Calculated properties

r²SCAN run on Si at the Σ7 [-111] symmetric tilt boundary with a (321) boundary plane in bcc Mo, one Mo atom replaced by solute per 0.93 nm² of GB, 0.8 Å from the boundary plane (remark: this method missed its lab check) finished: energy of the segregated solute minus that of the solute on a substitutional site in bulk Mo = -0.23 eV